First-principles data

[rev-vdW-DF2] adsorbate-free Cu(100) surface, ordered monolayer of the carboxylic acid C12H24O2 (R-COOH → RCOO* + ½ H2, R = undecyl), grafting density 3.94 molecules/nm², 1 per simulation cell (remark: this kind of calculation missed its lab check; such tilts were far too large): tail-group tilt (from surface normal) = 48 degrees
[PBEsol on r2SCAN geometries] IrAl intermetallic (Pm-3m), slip along [001] on the (100) plane (remark: not checked against measurements): unstable stacking-fault energy, relaxed only along the normal = 1532 mJ/m²
[ωB97M-V//PBE0-D3(BJ)] gaseous TiBr: quartet-to-broken-symmetry-doublet energy difference = 31.4 kJ mol⁻¹
[PBEsol ΔSCF on HSE06 geometries] amorphous HfO2/amorphous SiO2 heterostructure, Hf atom (bonded to 6 O at 2.06 to 2.29 Å; 0.0 Å from the defect's centre; 2.0 Å into the amorphous HfO2 from the interface) at a regular Hf atom (as a self-trapping site) (charge -1; spin moment 1 μB; 2.0 Å into the amorphous HfO2 from the interface) in a stack (remark: atoms' shifts narrowly missed their lab check; one small model of the interface; the mean of any spin-split line; includes a wider rearrangement of the stack; the frozen core made Hf's shifts 21% too large in test molecules): Hf 4f XPS peak shift toward higher binding energy from the average position inside the amorphous HfO2 before the defect is introduced = -0.73 eV
[B3LYP-D4/C-PCM] transition state in the aqueous oxidation of the Si-Si bond of Si(SiH3)2(OH)-SiH3 (a cluster model of silicon) by HOCl, 3 further explicit waters, etchant at 1 mol/L, one-step oxidation; at this point: 2 Si-O bonds form, Si-Si breaks, O-Cl breaks and 2 H transfers: length of the Si–Si bond to the leaving group = 2.377 Å, magnitude of the imaginary wavenumber = 361 1/cm, forming Si–O bond distance = 1.921 Å, attack angle relative to the bond to the leaving group = 83 degrees
[LDA on rescaled PBEsol geometries] NiSi2, A step (close-packed, with a square microfacet) on the (111) surface, fluorite structure, unreconstructed, terrace ending in a whole Si-Ni-Si layer, one layer high, from the vicinal (335) surface with terraces 12.1 Å wide, lowest-energy edge termination in PBEsol at midway chemical potentials, whose least coordinated atom is Si with 5 neighbours, stoichiometric (remark: such dipoles came out smaller than the few measured ones): step dipole per period along the edge (positive values lower the work function) = -0.352 D
[RPBE] stacking fault on (0 0 1) with displacement vector 1/4[1 1 0] in C54 TiSi2, lattice parameters ordered a < b < c (remark: not checked against measurements): stacking fault energy = 0.165 J/m²
[HSE06-D3(BJ)//r2SCAN+rVV10] (0001) face of beta-Si3N4 carrying 6.0 NH2 and 6.0 NH groups per square nanometer, etch step (*N)2SnF2 + H2O(g) → (*N)SnF2(OH) + *NH (H2O breaking the Sn-N back bond; once the site has reacted with 1 HF; Sn in place of the reacting Si atom; the site also has a dative bond to *NH2), simulation cell of 1.50 nm² (remark: r2SCAN+rVV10 missed its lab check on barriers; a higher saddle may lie on the way): activation energy from the adsorbed state = 1.29 eV, transition state energy E_TS referenced to the free reactants = 0.69 eV, backward barrier = 0.98 eV
[ωB97M-V//ωB97X-D3(BJ)] gas-phase reaction SnH3⁻ → SnH2⁻ + H (remark: not checked against measurements): fragmentation energy at 0 K = 2.76 eV
[r2SCAN on HSE06 geometries] IGZO (InGaZnO4) (P2/m), cobalt on the gallium site, Ga and Zn ordered in rows, charge +1, spin 3/2, about Cs symmetry, nucleus: O with 1 Co at 1.84 Å, 1 Ga at 1.93 Å and 1 Zn at 2.04 Å, 1.84 Å from the atom with the most spin, mean of 2 alike (remark: the ground state is unsure): quadrupolar coupling constant χ of oxygen-17 = 4.87 MHz, net unpaired spin inside the atomic Voronoi polyhedron = 0.226 electrons
[transition-state theory on optB88-vdW//r2SCAN+rVV10] TiN(100) (clean surface), reaction Ru(EtCp)2 → C14H17Ru* + H* (by C-H scission, on the surface's metal atoms; Ru(EtCp)2 = bis(ethylcyclopentadienyl)ruthenium) at a full inhibitor layer of 1,2,4-triazole (bound by triazole → C2H2N3* + ½ H2; 5.6 per nm²), at a gas pressure of 10 Pa, in a 1.78 nm² simulation cell (remark: not checked against measurements; from a constrained structure, not a true saddle; with estimated vibrations): activation energy for reaction out of the adsorbed state from the Arrhenius equation at 250 °C = 3.61 eV, log10 k_fwd (k_fwd in s⁻¹, adsorbed reactant) at 250 °C = -21.3, log10 γ (γ = reaction probability per collision) at 250 °C = -29.1
[transition-state theory on r2SCAN+rVV10] Ru(0001) (clean surface), tetrakis(dimethylamido)hafnium adsorbed on a full inhibitor layer of N,N-dimethylaniline (bound by PhNMe2 → C8H10N* + ½ H2; 1.9 per nm²), at a gas pressure of 10 Pa, in a 1.57 nm² simulation cell (remark: not checked against measurements; with estimated vibrations): log10(θ) at adsorption-desorption equilibrium for the intact molecule, 250 °C, reactions ignored = -7.1